Calculations on Hf2Zr2C3 in R3m, No. 160 with PET-MAD-S 1.6 (machine-learned potential) yield a Voigt–Reuss–Hill shear modulus of 90.03 GPa, a Young's modulus E in the Hill approximation of 220.8 GPa, a single-crystal elastic constant C11 of 320.7 GPa, a single-crystal elastic constant C12 of 74.33 GPa, a single-crystal elastic constant C13 of 47.44 GPa and a single-crystal elastic constant C33 of 244.9 GPa.
Calculations on Mg3ScAg4 in Im-3m, No. 229 with PBE yield a Voigt–Reuss–Hill shear modulus of 23.47 GPa, a Young's modulus E in the Hill approximation of 62.97 GPa, a highest Γ-point phonon frequency of the simulation cell of 232.2 cm^-1, a ΔE_mix vs. Pm-3m ScAg and Pm-3m MgAg of 48.32 meV/atom, a Poisson's ratio from the Hill-averaged bulk and shear moduli of 0.341 and a longitudinal acoustic velocity (polycrystalline average) of 4.047 km/s.